{"compound": "ScBiSe3", "space_group": "No. 11", "system": "(010) slab, 7.9 Å thick film", "method": "GGA-PBEsol", "surface energy [J/m2]": 0.53}
{"compound": "Y2Ni3", "space_group": "No. 64", "method": "PET-OMAD-S (machine-learned potential)", "volume [Å³/atom]": 16.9}
{"compound": "germanium disulphide", "space_group": "No. 137", "system": "vanadium incorporated on the germanium sublattice, site fraction 1/8", "method": "rVV10", "net spin moment of the cell [μB]": 1, "largest spin moment on one atom [μB]": 0.794}
{"compound": "Rb2AgRhCl6", "system": "thin film exposing the (10-10) face, thickness ≈ 12 Å, indices referred to the ordered cell", "method": "HSE", "theoretical smallest direct gap [eV]": 3.044}
{"compound": "ordered InP0.4As0.6", "space_group": "No. 119", "system": "(100) slab, 4.2 Å thick film", "method": "r²SCAN", "electron affinity [eV]": 3.48}
{"compound": "Ti3Nb2Ru5", "space_group": "No. 123", "system": "(101) slab, 9.0 Å thick film", "method": "HSE", "remark": "doubtful: it includes the strain energy of another functional's geometry", "surface energy [J/m2]": 2.97}
{"compound": "W4Mo4Si12GeC19", "space_group": "R3m", "method": "r²SCAN", "lattice constant a [Å]": 6.237, "lattice constant c [Å]": 41.70}
{"compound": "pyrochlore indium pyrosilicate", "system": "Sb_Si, site fraction 1/8", "method": "MACE-MPA-0 (machine-learned potential)", "substitution energy [eV]": 4.24}